Calculated properties

Compound & System & Functional & Remark & Result \\
\hline
SiH₂I₂ on bare, buckled-dimer Si₀.₅Ge₀.₅(100) with p(2×2) periodicity & molecularly adsorbed at 0.82 per nm² & rev-vdW-DF2//r2SCAN+rVV10 & the same calculation in r2SCAN+rVV10 missed its lab check; one random arrangement of the alloy; at best metastable, as a reacted form is lower in r2SCAN+rVV10 & ΔE_ads (negative means binding) -0.72 eV \\
H2S adsorbed on fluorinated anatase TiO2(001), with 4.7 terminal F per nm² & molecularly adsorbed at 0.78 per nm² & rev-vdW-DF2//r2SCAN+rVV10 & not checked against measurements; the real surface's reconstruction is left out & ΔE_ads (negative means binding) -0.51 eV \\
atomic H adsorbed on AlN(10-10), with one OH on each top Al and one H on each top N & adsorbate surface density 1.08 × 10¹⁸ m⁻² & r2SCAN+rVV10 & not checked against measurements; the surface is metastable, as it has a lower form & ΔE_ads (negative means binding) -0.12 eV; energy of adsorption from half an isolated H₂ molecule 2.21 eV \\
HF adsorbate on α-quartz SiO₂(0001) with 9.7 F atoms nm⁻² & molecularly adsorbed at 0.70 per nm² & rev-vdW-DF2//r2SCAN+rVV10 & not checked against measurements & ΔE_ads (negative means binding) -0.22 eV \\
dicobalt hexacarbonyl tert-butylacetylene adsorbed on Si(110), with one H on each top Si atom & coverage 0.60 per nm², intact & ωB97M-V//r2SCAN+rVV10 & not checked against measurements & ΔE_ads (negative means binding) -0.81 eV \\
CO* on Si-terminated NbSi₂(101̄2) & - & r2SCAN+rVV10//rev-vdW-DF2 & the same calculation in rev-vdW-DF2 missed its lab check & binding energy to the surface (negative if bound) -1.46 eV; E_form (ref. CH₄(g), H₂O(g), H₂(g)) 1.61 eV \\
Br adatom on Mo(110) precovered with 5.3 Br atoms per nm² & 1.12 nm² of surface per periodic cell & rev-vdW-DF2 & this method missed its lab check on clean surfaces; the layer rearranges into a higher form than its reference, and a lower one may exist & binding energy to the surface (negative if bound) -3.45 eV; coverage-induced change in adsorption energy from the clean surface (positive if weaker) 0.60 eV \\
ZnEt2 adsorbed on amorphous Si3N4 with 4.3 NH2 and 4.3 NH per nm² & molecularly adsorbed at 0.43 per nm² & r2SCAN+rVV10 & not checked against measurements; one small patch, and a learned potential made the glass; the surface is metastable, as it has a lower form & ΔE_ads (negative means binding) -1.07 eV \\
TiCl₄ adsorption on GaN(101̄0) bearing Ga–NH₂ and N–H terminations, one per top atom & molecularly adsorbed at 1.01 per nm² & ωB97M-V//r2SCAN+rVV10 & not checked against measurements & ΔE_ads (negative means binding) -1.98 eV \\
GaMe3 adsorbed on Co(0001), with a full layer of H in fcc hollows & molecularly adsorbed at 1.19 per nm² & rev-vdW-DF2 & not checked against measurements & ΔE_ads (negative means binding) -0.48 eV \\
SiH₃I* on Si-terminated TaSi₂(101̄2) & - & RPBE//rev-vdW-DF2 & the same calculation in rev-vdW-DF2 missed its lab check & binding energy to the surface (negative if bound) 0.29 eV; E_form (ref. SiH₄(g), HI(g), H₂(g)) -0.33 eV \\
WOF on tetragonal WSi₂(112) with Si termination & - & RPBE//rev-vdW-DF2 & the same calculation in rev-vdW-DF2 missed its lab check & binding energy to the surface (negative if bound) -4.93 eV; energy of formation from W(s), HF(g), H₂O(g) and H₂(g) -1.48 eV \\
Al(C₂H₅)Cl₂ adsorbed on the Al/Co-terminated CoAl(110) surface & - & r2SCAN+rVV10//rev-vdW-DF2 & the same calculation in rev-vdW-DF2 missed its lab check; some starts fell apart, so it may be short-lived; the slab's lower magnetic state isn't used & binding energy to the surface (negative if bound) -1.99 eV; energy of formation from Al(s), CH₄(g), HCl(g) and H₂(g) -2.66 eV \\
atomic H adsorbed on clean Ru(0001) & adsorbate surface density 0.99 × 10¹⁸ m⁻² & RPA@PBEsol//r2SCAN+rVV10 & - & ΔE_ads (negative means binding) -2.91 eV \\
CF on clean NiSi(010) (Pnma setting, b the shortest axis) & molecularly adsorbed at 0.89 per nm² & r2SCAN+rVV10 & not checked against measurements; the thin slab distorts; the surface is metastable, as it has a lower form; a bond of the surface opens & ΔE_ads (negative means binding) -4.48 eV \\
freestanding MoSe₂ monolayer with adsorbed NH₃ & molecularly adsorbed at 0.66 per nm² & RPBE-D3//r2SCAN+rVV10 & not checked against measurements & ΔE_ads (negative means binding) -0.16 eV \\
PF₅ adsorbed on the hydroxylated (0001) surface of α-Al₂O₃, with 15.3 bridging OH groups per nm² & molecularly adsorbed at 0.73 per nm² & HSE06-D3//r2SCAN+rVV10 & not checked against measurements; at best metastable, as a reacted form is lower in r2SCAN+rVV10; a bond of the surface opens & ΔE_ads (negative means binding) -1.24 eV \\
Si(nPr)Cl3 adsorbed on TiN(111), with a full layer of NH in the places of the next N & molecularly adsorbed at 1.08 per nm² & vdW-DF2 & not checked against measurements; an idealized termination & ΔE_ads (negative means binding) -0.59 eV \\
HNMe2 adsorbed on bare In0.5Ga0.5As(110) & coverage 0.69 per nm², intact & HSE06-D3//r2SCAN+rVV10 & the same calculation in r2SCAN+rVV10 missed its lab check; the alloy is an ordered stand-in & ΔE_ads (negative means binding) -1.50 eV \\
adsorbed (CH₃)₃CNH₂ on β-phase Mo₂N(001) with a mixed Mo–N termination & - & rev-vdW-DF2 & this method missed its lab check & binding energy to the surface (negative if bound) -1.59 eV; E_form (ref. CH₄(g), NH₃(g), H₂(g)) 1.01 eV \\
SiCl2 adsorbed on Ru/Si-terminated CsCl-type RuSi(110) & - & rev-vdW-DF2 & this method missed its lab check & binding energy to the surface (negative if bound) -2.54 eV; E_form (ref. HCl(g), SiH₄(g), H₂(g)) -2.74 eV \\
AlCl₃ on hydroxylated h-La₂O₃(0001) (10.0 OH/nm²) & molecularly adsorbed at 0.83 per nm² & RPBE-D3//r2SCAN+rVV10 & not checked against measurements; partly dissociated, with a bond stretched by over 18%; one of several forms of this termination; counts from the monomer, though the vapour can be largely dimers; the surface is metastable, as it has a lower form; a bond of the surface opens & ΔE_ads (negative means binding) -3.34 eV \\
SF6 adsorbed on fluorinated monoclinic HfO2(-111), with 18.3 F per nm² & coverage 0.76 per nm², intact & ωB97M-V//r2SCAN+rVV10 & not checked against measurements; the surface is metastable, as it has a lower form & ΔE_ads (negative means binding) -0.34 eV \\
Si-terminated IrSi(011) slab (axes b < a < c) carrying adsorbed HCHO & - & optB88-vdW//rev-vdW-DF2 & the same calculation in rev-vdW-DF2 missed its lab check & binding energy to the surface (negative if bound) -1.78 eV; E_form (ref. CH₄(g), H₂O(g), H₂(g)) 0.48 eV \\
Al(C2H5)2F adsorbed on Al-terminated RuAl(100) & - & rev-vdW-DF2 & this method missed its lab check & binding energy to the surface (negative if bound) -2.08 eV; energy of formation from Al(s), CH₄(g), HF(g) and H₂(g) -0.57 eV \\
CO adsorbed on an isolated graphene sheet & molecularly adsorbed at 0.77 per nm² & r2SCAN+rVV10 & - & ΔE_ads (negative means binding) -0.13 eV \\
Al-terminated γ-TiAl(110) surface with adsorbed Al(CH₃CH(CH₂)CH₃)2Br & - & RPBE//rev-vdW-DF2 & the same calculation in rev-vdW-DF2 missed its lab check; some starts fell apart, so it may be short-lived & binding energy to the surface (negative if bound) -0.11 eV; energy of formation from Al(s), HBr(g), CH₄(g) and H₂(g) 5.14 eV \\
CO₂* on Si-terminated Mo₃Si(110) & - & r2SCAN+rVV10//rev-vdW-DF2 & the same calculation in rev-vdW-DF2 missed its lab check & binding energy to the surface (negative if bound) -0.48 eV; E_form (ref. H₂O(g), CH₄(g), H₂(g)) 1.85 eV \\
AlMe3 adsorbed on a free monolayer of MoS2, with one top S in 16 missing & molecularly adsorbed at 0.72 per nm² & RPA@PBEsol//r2SCAN+rVV10 & not checked against measurements; counts from the monomer, though the vapour can be largely dimers & ΔE_ads (negative means binding) -0.48 eV \\
CoCp2 adsorbed on bare Ir(111) & molecularly adsorbed at 0.98 per nm² & rev-vdW-DF2 & the same calculation in r2SCAN+rVV10 missed its lab check; partly dissociated, with a bond stretched by over 18% & ΔE_ads (negative means binding) -2.51 eV \\
AlCl3 adsorbed on Al-terminated θ-CuAl2(001) precovered with 15.7 Al per nm² & 1.46 nm² of surface per periodic cell & r2SCAN+rVV10//rev-vdW-DF2 & the same calculation in rev-vdW-DF2 missed its lab check on clean surfaces & binding energy to the surface (negative if bound) -1.81 eV; coverage-induced change in adsorption energy from the clean surface (positive if weaker) -0.01 eV \\
W(CO)₆ adsorbate on a bare m-ZrO₂(1̄11) slab & molecularly adsorbed at 0.75 per nm² & RPBE-D3//r2SCAN+rVV10 & not checked against measurements & ΔE_ads (negative means binding) -0.57 eV \\